Simulation summary

When YBi2O4Br (P4/mmm) is calculated with r²SCAN, the static dielectric constant used in the polaron calculation is 24.0 and the average LO phonon energy is 44 meV.